First-principles data

formula & symmetry & theory & result \\
\hline
HfZr3Bi2As2 & P3m1 & r²SCAN & mean Bader basin volume (Hf) 15.4 Å³; mean Bader basin volume (Zr) 15.7 Å³; mean Bader basin volume (Bi) 34.0 Å³; mean Bader basin volume (As) 26.5 Å³ \\
Ba2Sr2Mg & I4/mmm & r²SCAN & log moment slope with log volume 1.61; hydrostatic bulk modulus 12.1 GPa \\